DFT results

When the reaction CCTBA → CO* + C11H10Co2O5* (dissociative adsorption) on bare Al(111) surface (in-plane supercell area 1.10 nm²) is calculated with r2SCAN+rVV10, the R(Co-C) in the transition-state geometry, bond broken is 3.02 Å and the lower bound on the magnitude of the imaginary frequency at the transition state is 57 cm-1.